Q: What does r2SCAN+rVV10 give for the (21-30) surface of NbOF (P63mc)?
A: The surface formation energy is 1.27 J/m2.

Task: estimate the r2SCAN+U result for Cs3KFeCrO8 (P3m1).
Answer: average volume per atom 20.2 Å3/atom

Q: What does r2SCAN give for TiSiSe (#129) (treated as non-magnetic)?
A: The formation energy from the elements is -0.94 eV/atom.

Q: What does r2SCAN+rVV10 give for Lu4Bi3Te (#221)?
A: The average volume per atom is 29.0 Å3/atom.

Task: estimate the Boltzmann equation in PET-MAD, on a structure that the potential relaxed and DFT didn't result for CsVTeO6 (#46) (temperature: 300).
Answer: isotropic average of the lattice thermal conductivity κ_l at 300 K from MLP-based BTE calculations 3.44 W/mK, largest eigenvalue of the κ_l tensor at 300 K (MLIP + BTE) 4.08 W/mK, MLIP-BTE phonon thermal conductivity at 300 K, minimised over all directions 2.56 W/mK, κ_L anisotropy (max/min) at 300 K from the phonon BTE with an ML potential 1.60, κ_L,avg (300 K, isotopically pure, BTE, MLIP) 3.45 W/mK and average fractional linewidth Γ/ω at T = 300 K from the phonon BTE with an ML potential 2.06 %

Q: What does r2SCAN give for Ba4PbBi2SnO12 (#83)?
A: The average volume per atom is 15.7 Å3/atom.

Q: What does r2SCAN give for gadolinium titanate pyrochlore (remark: without LO-TO splitting)?
A: The top zone-centre optical mode is 768 cm-1.

Q: What does DD-RSH-CAM with spin-orbit coupling give for ordered inverse spinel magnesium gallium oxide (#91)?
A: The calculated E_g is 6.35 eV.

Task: estimate the r2SCAN+rVV10 result for MgAlSbTe (#31).
Answer: formation energy from the elements -0.60 eV/atom

Task: estimate the PBEsol result for K2TlSbTe3 (#198).
Answer: formation energy from the elements -0.56 eV/atom

Q: What does r2SCAN+rVV10 give for ScIn17N18 (#160)?
A: The density is 6.74 g/cm^3, the energy above the convex hull of competing phases is 20 meV atom⁻¹ and the cohesion energy is 4.01 eV/atom.

Q: What does r2SCAN give for Rb6PtGe2O2S6 (P-1)?
A: The density is 3.74 g/cm^3, the energy above the convex hull of competing phases is 40 meV atom⁻¹ and the cohesion energy is 3.70 eV/atom.